At the r²SCAN level, ScCu2 (P6/mmm) shows a mean atomic volume of 15.4 Å3/atom. At the r²SCAN level, Ge₁₁C (P3m1, trigonal) shows a D_calc of 5.337 g cm⁻³, a mean NN distance of 2.336 angstrom, a lattice parameter a of 3.887 angstrom, a unit cell dimension c of 19.28 angstrom and an average distance from the Ge site to its first coordination shell of 2.405 angstrom. According to r²SCAN, MoRu4Al3 (P4/mmm) has a minimum optical phonon frequency ω_min at the Γ point (imaginary modes negative) of 155.4 cm-1. At the MACE-MPA-0 (machine-learned potential) level, NaBVO₄ (I4̄, tetragonal) shows a bulk modulus K of 54 GPa. At the PET-OMat-S (machine-learned potential) level, Zr2W2C3 (Imm2) shows a bulk modulus K of 243 GPa. At the PET-OMat-S (machine-learned potential) level, InAl₂PAs₂ (I4̄m2, tetragonal) (external pressure of 2 GPa) shows a mean atomic volume of 23.7 Å3/atom. At the GGA-PBEsol level, lithium magnesium zinc arsenide (Li₄Mg₃ZnAs₄) (P4̄3m, cubic) shows a longitudinal sound velocity v_l (polycrystalline) of 5.473 km/s, an isotropic aggregate V_S of 3.349 km/s and a θ_D from elastic constants of 413.9 K. At the PET-OMat-S (machine-learned potential) level, copper indium iron selenide (Cu₂InFeSe₄) (I4̄2m, tetragonal) shows a mean atomic volume of 23.3 Å3/atom. According to PET-OMat-S (machine-learned potential), cadmium indium bismuth telluride (CdInBiTe) (R3m, rhombohedral) has a bulk modulus K of 31 GPa. According to GGA-PBEsol, BaPt₄Cd intermetallic (F4̄3m, cubic) (under biaxial strain of +1% in the (001) plane) has a mean atomic volume of 19.2 Å3/atom. According to TM, ZnNi2Si2 (I4/mmm) has a mean atomic volume of 13.0 Å3/atom. At the GGA-PBEsol level, NaBaScWO₆ (F4̄3m, cubic) shows a low-frequency dielectric constant of 81.9. At the GGA-PBEsol level, titanium aluminum nitride (TiAlN₂) (I4₁/amd, tetragonal) shows a room-temperature resistivity of 15.0 μΩ·cm. According to r²SCAN, Heusler MnCo₂Si (Fm3̄m, cubic) (under biaxial strain of +1% in the (001) plane) has a minimum optical phonon frequency ω_min at the Γ point (imaginary modes negative) of 264.5 cm-1. At the r2SCAN-L level, YGa₃Al₂ intermetallic (P3̄m1, trigonal) shows a formation energy per atom of -0.30 eV atom⁻¹. According to GGA-PBEsol, strontium pyroniobate (C2/m, monoclinic) has a D_calc of 4.055 g cm⁻³, a mean NN distance of 1.962 angstrom, a lattice parameter a of 6.881 angstrom, a unit-cell parameter b of 10.27 angstrom, a unit cell dimension c of 5.610 angstrom and a conventional unit cell angle β of 102.1 °. In experiments on Sr2Nb2O7 (Cmc21), the density is 5.206 g/cm³ (from XRD lattice parameters).